DFT results

Compound & Space group & Theory & Magnetization M [Bohr magnetons per atom] \\
\hline
Co$_3$GeSi$_5$ & P$\bar{3}$m1 & r2SCAN meta-GGA & 0.00 \\